Simulation summary

Ti4VGa3 [I4/mcm] was studied in DFT (r2SCAN), where its dNN(Ga–Ga) equals 2.50 Å, its dNN(V–V) equals 2.50 Å, its shortest V–Ga bond length equals 2.60 Å and its shortest Ti–Ga bond length equals 2.67 Å.
Y2Ir2Ge [C2/c] was studied in DFT (r2SCAN), where its shortest Ir–Ge bond length equals 2.55 Å and its shortest Y–Ir bond length equals 2.90 Å.
Ba2AgIn [P21/m] was studied in DFT (r2SCAN), where its shortest Ag–In bond length equals 2.86 Å and its shortest Ba–Ag bond length equals 3.39 Å.
Within r2SCAN+rVV10, SnAt2 [P63mc] is found to have a shortest Sn–At bond length of 3.26 Å.